DFT results

Calculations on the removal of one surface atom as SiI(g) on Si(111):H, one H on each top Si atom, after substituting I for 0.9 H per nm² (A = 1.15 nm² per surface cell) with rev-vdW-DF2//r²SCAN+rVV10 (remark: not checked against measurements; an upper bound) yield an energy of removal at the most favourable site found, using surface ligands where any are needed of 5.89 eV.